DFT-r2SCAN gives cubic RuPdAl<sub>2</sub> intermetallic in Fm-3m, #225 a colour CIELAB (L*) of 73, a colour CIELAB (a*) of 5, a colour CIELAB (b*) of 3 and a colour CIELAB (C*) of 6. DFT-r2SCAN gives tetragonal ytterbium ruthenium silicide (YbRu<sub>2</sub>Si<sub>2</sub>) in I4/mmm, #139 a colour CIELAB (L*) of 74, a colour CIELAB (a*) of -3, a colour CIELAB (b*) of 6 and a colour CIELAB (C*) of 7. DFT-r2SCAN gives LaRuPd2Ga4 in R-3m a colour CIELAB (L*) of 76, a colour CIELAB (a*) of -1, a colour CIELAB (b*) of 2 and a colour CIELAB (C*) of 2. DFT-r2SCAN predicts that CaPd5B2 in Immm has a colour CIELAB (L*) of 81, a colour CIELAB (a*) of 1, a colour CIELAB (b*) of 5 and a colour CIELAB (C*) of 5. DFT-r2SCAN predicts that tetragonal ordered Ba<sub>0.5</sub>Ca<sub>0.5</sub>Zn in P4/mmm, #123 has a colour CIELAB (L*) of 82, a colour CIELAB (a*) of -3, a colour CIELAB (b*) of 13 and a colour CIELAB (C*) of 13. DFT-r2SCAN gives orthorhombic CaCuIn intermetallic in Pnma, #62 a colour CIELAB (L*) of 83, a colour CIELAB (a*) of 0.00, a colour CIELAB (b*) of 1 and a colour CIELAB (C*) of 1. DFT-r2SCAN gives hexagonal yttrium iron silicide (YFe<sub>3</sub>Si<sub>2</sub>) in P6<sub>3</sub>/mmc, #194 a colour CIELAB (L*) of 77, a colour CIELAB (a*) of 2, a colour CIELAB (b*) of 6 and a colour CIELAB (C*) of 7. DFT-r2SCAN gives tetragonal Ti<sub>5</sub>NbSn<sub>2</sub> intermetallic in I4/mmm, #139 a colour CIELAB (L*) of 78, a colour CIELAB (a*) of 1, a colour CIELAB (b*) of 3 and a colour CIELAB (C*) of 3.